crystal; system; functional; remark; result
interstitial C atom beneath the NbSi2(10-12) surface with Si termination; 1.0 C atoms/nm², most stable site up to 2.15 Å deep; rev-vdW-DF2; a host atom moved far off its site; "largest displacement of a host atom 1.22 Å; strain energy of the host lattice 1.54 eV"
gas-phase reaction Sn(SiH3)Cl3 → Sn(SiH3)Cl2 + Cl; -; PBE0-D3(BJ); -; "Sn-Cl distance to the leaving ligand in the reactant 2.318 Å; total Wiberg-Mayer bond order to the leaving ligand 0.83; relaxed force constant of the bond that breaks 223 N/m; Bader charge on the leaving ligand in the reactant -0.56 e; electronic dissociation energy to unrelaxed fragments 370 kJ/mol"